Computed values

wurtzite CdSe (P63mc), C substituting for Se, 1 in 18 / r²SCANh / calculated energy of the lowest unoccupied state relative to the highest occupied state: 0.816 eV / net μ_spin per cell: 2 μB / largest local magnetic moment (spin contribution): 1.008 μB